ZnInOF3 (Amm2, #38) by r²SCAN+rVV10 (remark: or more) => minimum interband spacing to the next-higher band over near-edge electron states 5.00 eV, vertical energy gap from the conduction band edge to the next band up 5.00 eV